DFT results

Within LAK, ordered CdSe₀.₂₅Te₀.₇₅ (Pm, monoclinic) (remark: doubtful: it includes the strain energy of another functional's geometry) is found to have a configurational energy relative to the ordered Cm structure containing 42% unlike pairs of -1.852 meV per atom.